First-principles data

a fit to the RPA's screening (on r2SCAN's bands) gives zinc-blende ZnSe a range-separation parameter of 1.22 Å⁻¹.
a fit to the RPA's screening (on r2SCAN's bands) predicts that BeAl2O4 [R32, rhombohedral] has a range-separation parameter of 1.31 Å⁻¹.
a fit to the RPA's screening (on r2SCAN's bands) predicts that KCaICl2 [Cmcm, orthorhombic] has a range-separation parameter of 1.24 Å⁻¹.
a fit to the RPA's screening (on r2SCAN's bands) predicts that Cd2GeSiAs4 [I-4, tetragonal] has a range-separation parameter of 1.19 Å⁻¹.
a fit to the RPA's screening (on r2SCAN's bands) predicts that Ga4SbAs2P [I-42m, tetragonal] has a range-separation parameter of 1.19 Å⁻¹.
a fit to the RPA's screening (on r2SCAN's bands) predicts that CdGaSbS4 [I-4, tetragonal] has a range-separation parameter of 1.22 Å⁻¹.
a fit to the RPA's screening (on r2SCAN's bands) gives Zn2GeSiAs4 [P222_1, orthorhombic] a range-separation parameter of 1.21 Å⁻¹.
a fit to the RPA's screening (on r2SCAN's bands) gives LiSrSb [Pnma] a range-separation parameter of 1.14 Å⁻¹.
a fit to the RPA's screening (on r2SCAN's bands) predicts that MgGa2Te4 [I-4, tetragonal] has a range-separation parameter of 1.13 Å⁻¹.
a fit to the RPA's screening (on r2SCAN's bands) gives InGaS3 [Cmc2_1, orthorhombic] a range-separation parameter of 1.26 Å⁻¹.
a fit to the RPA's screening (on r2SCAN's bands) gives CdInAlTe4 [I-4] a range-separation parameter of 1.14 Å⁻¹.
a fit to the RPA's screening (on r2SCAN's bands) gives Cs2(NO2)Cl [Pmm2, orthorhombic] a range-separation parameter of 1.30 Å⁻¹.
a fit to the RPA's screening (on r2SCAN's bands) gives LiCaP [Pnma] a range-separation parameter of 1.22 Å⁻¹.
a fit to the RPA's screening (on r2SCAN's bands) gives tetragonal BiOCl [P4/nmm, tetragonal] a range-separation parameter of 1.32 Å⁻¹.
a fit to the RPA's screening (on r2SCAN's bands) predicts that PbGe2S3 [P2_1/c, monoclinic] has a range-separation parameter of 1.23 Å⁻¹.
a fit to the RPA's screening (on r2SCAN's bands) predicts that Li2AgBiSe3 [Cc] has a range-separation parameter of 1.18 Å⁻¹.
a fit to the RPA's screening (on r2SCAN's bands) gives NaCl-type LiH a range-separation parameter of 1.17 Å⁻¹.
a fit to the RPA's screening (on r2SCAN's bands) gives Ga3S4 [Pnnm, orthorhombic] a range-separation parameter of 1.23 Å⁻¹.
a fit to the RPA's screening (on r2SCAN's bands) gives defect chalcopyrite CdGa2Se4 a range-separation parameter of 1.20 Å⁻¹.
a fit to the RPA's screening (on r2SCAN's bands) predicts that Ge2TeSe [Cm, monoclinic] has a range-separation parameter of 1.22 Å⁻¹.
a fit to the RPA's screening (on r2SCAN's bands) predicts that RbCO2Cl [C2/m, monoclinic] has a range-separation parameter of 1.24 Å⁻¹.
a fit to the RPA's screening (on r2SCAN's bands) gives CaAl2P2 [P63/mmc] a range-separation parameter of 1.21 Å⁻¹.
a fit to the RPA's screening (on r2SCAN's bands) predicts that Cd7In2Te10 [C2, monoclinic] has a range-separation parameter of 1.12 Å⁻¹.
a fit to the RPA's screening (on r2SCAN's bands) predicts that KICl4 [I4/mcm, tetragonal] has a range-separation parameter of 1.19 Å⁻¹.
a fit to the RPA's screening (on r2SCAN's bands) gives CaMg2N2 [P-3m1, trigonal] a range-separation parameter of 1.32 Å⁻¹.
a fit to the RPA's screening (on r2SCAN's bands) predicts that Li2CaO2 [P-3m1] has a range-separation parameter of 1.42 Å⁻¹.
a fit to the RPA's screening (on r2SCAN's bands) gives MgIn2Te4 [I-4, tetragonal] a range-separation parameter of 1.12 Å⁻¹.
a fit to the RPA's screening (on r2SCAN's bands) gives AlSbO4 [Cmmm, orthorhombic] a range-separation parameter of 1.49 Å⁻¹.
a fit to the RPA's screening (on r2SCAN's bands) predicts that AlS [P6_3/mmc, hexagonal] has a range-separation parameter of 1.20 Å⁻¹.
a fit to the RPA's screening (on r2SCAN's bands) gives Na3AsS4 [I-43m, cubic] a range-separation parameter of 1.19 Å⁻¹.
a fit to the RPA's screening (on r2SCAN's bands) predicts that PbBrCl3 [P2_1/m, monoclinic] has a range-separation parameter of 1.19 Å⁻¹.
a fit to the RPA's screening (on r2SCAN's bands) gives Na2Ga2S3 [C2/m, monoclinic] a range-separation parameter of 1.19 Å⁻¹.